First-principles data

Within RPBE, In3AlN4 [Cm] is found to have an electron effective mass of 0.06 m_e.
Within DFT (PBEsol), MgPbAl4O8 [F-43m] is found to have an electron effective mass of 1.79 m_e.
MgSn5O6 [P4mm] was studied in r²SCAN+D3(BJ), where its electron effective mass equals 0.37 m_e.
Pb4Mg4S7Se [Cm] ((100) biaxial strain, ε = -1%) was studied in WC, where its electron effective mass equals 0.74 m_e.
Within DFT (PBEsol), Hf2GeSiO8 [I-4] is found to have an electron effective mass of 1.23 m_e.
spinel Sn3N4 (pressurized to 6 GPa) was studied in DFT (PBE), where its electron effective mass equals 0.11 m_e.
Within SCAN, HfSn3O8 [P-42m] (pressurized to 2 GPa) is found to have an electron effective mass of 0.26 m_e.
Within r²SCAN+rVV10, PbZnS2 [R-3m] (remark: doubtful: the gap is so narrow that the bands may be inverted) is found to have an electron effective mass of 0.22 m_e.
HfO2 [P42/mnm] (same cell size and shape as TiO2) was studied in DFT (PBE), where its electron effective mass equals 0.61 m_e.
Within PBE+D3(BJ), 21R-SiC [R3m] ([0001] axis strained uniaxially by +0.75%) is found to have an electron effective mass of 0.52 m_e. In experiments on unstrained SiC (α, P63mc), the electron mass is 0.6 m_e (averaged effective mass).
AlGaHfMoO8 [Cm] ((010) biaxial strain, ε = +1.2%) was studied in GLLB-SC (remark: doubtful), where its electron effective mass equals 2.03 m_e.
Within vdW-DF, B2NP [P-6m2] (pressurized to 3 GPa) is found to have an electron effective mass of 0.15 m_e.
Y2ScBN4 [Cm] was studied in DFT-LDA, where its electron effective mass equals 1.05 m_e.
In2Ga4P5As [Cm] (-3.6% uniaxial strain along [100], other dimensions held) was studied in revPBE, where its electron effective mass equals 0.28 m_e.
GeSi9 [R3m] ((0001) biaxial strain, ε = +1.5%) was studied in DFT (PBEsol), where its electron effective mass equals 0.27 m_e.
Ga2AlPAs2 [P3m1] was studied in DFT (PBEsol), where its electron effective mass equals 0.07 m_e.